r2SCAN+D3(BJ) predicts that a 2D slab of chlorothiodithiazyl chloride (P21, #4) (N = 2 layers) (remark: doubtful) has an ionization potential of 5.99 eV. HSE06 predicts that the (001) facet of ordered Si0.5Sn0.5 (P4322, #95) (hydrogen-terminated film, 11.9 Å thick) has an ionization potential of 5.12 eV. r²SCAN predicts that the (010) facet of TaNbO5 (P21/m, #11) (9.6 Å slab) has an ionization potential of 6.45 eV. HSEsol gives the (010) facet of CuBiS2 (Fdd2, #43) (9.7 Å slab) (remark: doubtful: the cells may differ in a second way, such as a distortion that only some of them made, so their differences needn't come from the stated change) an ionization potential of 5.33 eV. HISS predicts that the (11-20) facet of TlGeSbBr6 (P312, #149) (3.6 Å slab) has an ionization potential of 7.21 eV. r2SCAN+D3(BJ) predicts that a 2D slab of ZrSn2Se6 (R-3, #148) (1 layer thick) has an ionization potential of 6.43 eV. HISS gives the (11-20) surface of CdInAsS (R3m) (8.5 Å film) an ionization potential of 6.13 eV. LDA+SOC gives a (100) slab of RbMgAgTe2 (ca. 9 Å thick, outermost tellurium exchanged for sulfur) an ionization potential of 4.14 eV. HISS predicts that a (110) slab of BaInTaO5 (thickness ≈ 11 Å, indices referred to the ordered cell, Ca substituted for the outermost Ba) has an ionization potential of 8.03 eV. HSEsol gives the (101) facet of Cu2ZnBr4 (I-42m, #121) (14.9 Å slab) an ionization potential of 6.63 eV. SG4 gives the (010) facet of HfGeN2O (Cc, #9) (12.3 Å slab) an ionization potential of 4.66 eV. r²SCAN gives the (100) surface of Sr4BiTe2Br (I4/mmm) (6.6 Å film) an ionization potential of 3.92 eV. r²SCAN gives the (110) facet of Al2GeTe (I-42d, #122) (14.8 Å slab) an ionization potential of 5.04 eV. r²SCAN gives the (10-10) facet of CaAgBi (P63mc, #186) (8.3 Å slab) an ionization potential of 4.25 eV. HSE06+D3(BJ) gives a 2D slab of HfSSe (C2/m, #12) (N = 3 layers) an ionization potential of 6.38 eV. r²SCAN predicts that the (100) facet of Y2Ge3N4O3 (P-421m, #113) (11.7 Å slab) has an ionization potential of 5.52 eV. LDA gives the (010) facet of Hg3SeTe2 (Imm2, #44) (6.8 Å slab) an ionization potential of 5.17 eV. r2SCAN+D3(BJ) gives the (100) surface of K2PdS2 (Immm) (7.2 Å film) an ionization potential of 3.03 eV. r2SCAN+D4+SOC predicts that the (100) facet of In3P2As (Pmn21, #31) (6.3 Å slab) has an ionization potential of 5.33 eV. HSEsol gives the (11-20) facet of La2ZnCrO6 (R-3, #148) (5.5 Å slab) an ionization potential of 5.97 eV. r²SCAN gives the (010) facet of Cu2SiS2Se (Imm2, #44) (5.5 Å slab) an ionization potential of 4.89 eV. rVV10 gives a 2D slab of antimony(III) sulfide (P21/m, #11) (N = 3 layers) an ionization potential of 5.30 eV. r2SCAN+rVV10 gives the (10-10) facet of BaMnP2Se8 (P-3, #147) (15.8 Å slab) an ionization potential of 5.93 eV. r²SCAN predicts that the (100) surface of CuSbSe (Pmn21) (3.8 Å film) has an ionization potential of 4.77 eV. GGA-PBEsol gives the (110) facet of lithium orthoantimonate (P2/c, #13) (7.6 Å slab) an ionization potential of 4.61 eV. HSE06 predicts that the (110) facet of dipotassium peroxide (Cmce, #64) (9.6 Å slab) has an ionization potential of 3.13 eV. GGA-PBEsol gives the (11-20) surface of CdZn2S2Te (P3m1) (6.1 Å film) an ionization potential of 5.57 eV. rSCAN gives the (11-20) facet of WZ aluminium arsenide (18.0 Å slab) an ionization potential of 5.62 eV. Measurements on AlAs (F-43m) find an ionisation energy of 6 eV. GGA-PBEsol predicts that the (110) facet of ordered Ba0.5Ca1.5Ge (Pmc21, #26) (13.0 Å slab) has an ionization potential of 2.47 eV. GGA-PBEsol predicts that the (001) facet of RbTlAu2I4 (I222, #23) (13.0 Å slab) has an ionization potential of 5.78 eV. HSE06 gives the (11-20) surface of Ti2Fe3Sb2 (R3m) (8.3 Å film) an ionization potential of 4.25 eV. GGA-PBEsol gives the (10-10) facet of Rb2CdSnCl6 (R-3, #148) (4.4 Å slab) an ionization potential of 6.27 eV.